Computed values

With HISS, we obtain for TiGeO₄ [I4̄m2] (remark: without LO-TO splitting) a top zone-centre optical mode of 793 1/cm. With PET-MAD-S 1.6+D3(BJ) (machine-learned potential), we obtain for In₃P₂As [Cm] an arithmetic mean of the Voigt and Reuss shear moduli of 27.39 GPa, an E_VRH of 71.86 GPa, a Poisson's ratio νH in the Hill approximation of 0.312, a theoretical Vickers hardness (Hv, empirical model) of 4.135 GPa, a longitudinal acoustic velocity (polycrystalline average) of 4.442 km/s and a transverse acoustic velocity vT in polycrystalline form of 2.322 km/s. With hybrid DFT (HSE06), we obtain for Sc₂ZrMg [Pmm2] (remark: doubtful: it includes the strain energy of another functional's geometry) a formation enthalpy of 0.06 eV atom⁻¹. With DFT (r2SCAN), we obtain for Ti2Ru3Ga [P4/mmm] an atomic volume of 14.1 Å³ per atom. Calculations on Tl₂MgSiS₄ [I4̄2m] with DFT (PBEsol) (remark: doubtful) yield an average high-frequency dielectric constant of 7.667 and an orientationally averaged refractive index in the long-wavelength limit of 2.769. With hybrid DFT (HSE06), we obtain for Nb₂FeMn [Fm3̄m] (remark: doubtful) an incompressibility of 121 GPa. Calculations on B19 TiAu martensite with DFT (PBEsol) (remark: without LO-TO splitting) yield a top zone-centre optical mode of 229 1/cm. With hybrid DFT (HSE06), we obtain for Y₂PdAg [P4/mmm] (-2% biaxial strain in the (110) plane) (remark: doubtful) a mean density of states in a window of roughly ±0.2 eV centred on EF of 0.568 states/eV per atom and an average band velocity magnitude at EF of 6.581 10⁵ m/s. With PBEsol+D3, we obtain for ordered Hg₀.₂Cd₀.₈S₀.₄Se₀.₆ [R3m] a formation enthalpy of -0.52 eV atom⁻¹. With WC, we obtain for Cs2LiAlH6 [P-3m1] a direction-averaged hole mass mh (harmonic mean) of 1.061 m0. Calculations on NaSr2AsO [P4/mmm] with WC yield a frequency of the lowest Γ-point optical mode (negative values denote imaginary frequencies) of 62.81 1/cm. Calculations on MgAg₂SiSSe₃ [Cm] with DFT (PBEsol) yield an incompressibility of 59 GPa. Calculations on Sr₃S₂Te [P3̄m1] with SOGGA11-X yield a calculated smallest direct gap of 4.676 eV. Calculations on AuCuF₆ [R3̄] with LAK (remark: doubtful: the gap is so narrow that the bands may be crossed or inverted) yield a calculated smallest direct gap of 0.339 eV. Calculations on AlSn₃Cu₂ [Fmm2] (-3.6% uniaxial strain along [010]) with DFT (r2SCAN) (remark: without LO-TO splitting) yield a top zone-centre optical mode of 201 1/cm. Calculations on In2Ga3P3As2 [R3m] (+1.5% biaxial strain in the (11-20) plane) with MACE-MPA-0+D3(BJ) (machine-learned potential) (remark: without LO-TO splitting) yield a top zone-centre optical mode of 353 1/cm. When unstrained Ca3N2 (α, anti-bixbyite, Ia-3) is measured, the band gap is 1.55 eV. With DFT (PBEsol), we obtain for calcium nitride [P3̄m1] (+2.4% biaxial strain in the (10-10) plane) a calculated smallest direct gap of 1.915 eV. Calculations on GaAl3As2Bi2 [P3m1] with PET-MAD-S 1.6 (machine-learned potential) yield a frequency of the lowest Γ-point optical mode (negative values denote imaginary frequencies) of 34.92 1/cm. With LDA+SOC, we obtain for Bi2Te3-type indium(III) telluride (-2.4% uniaxial strain along [0001]) a mean density of states in a window of roughly ±0.2 eV centred on EF of 0.306 states/eV per atom. With HSE06+BSE, we obtain for strontium stannate [Cmcm] (-0.8% uniaxial strain along [100]) a real part of the complex refractive index at 589 nm with excitonic effects of 2.043. Calculations on NbNi₄Ga [C2/m] with SevenNet-0 (machine-learned potential) (remark: without LO-TO splitting) yield a top zone-centre optical mode of 247 1/cm. With r2SCAN+D3(BJ)-ATM, we obtain for Ca₂SnSe₂S₂ [Pbam] an atomic volume of 24.1 Å³ per atom. With DFT (PBEsol), we obtain for Pb2SeTe [C2/m] a formation enthalpy of -0.45 eV atom⁻¹. Calculations on CsLiSnCl₆ [P312] with DFT (r2SCAN) (remark: doubtful) yield a direction-averaged hole mass mh (harmonic mean) of 5.091 m0.